First-principles data

crystal & space group & case & functional & remark & formation energy [eV] \\
\hline
hexagonal CsLiSO4 & P6_3, #173 & neutral native oxygen interstitial (O_i), 28 atoms per supercell, pure elements as reference & r²SCAN+D3(BJ) & doubtful: it includes the strain energy of another functional's geometry & 1.88 \\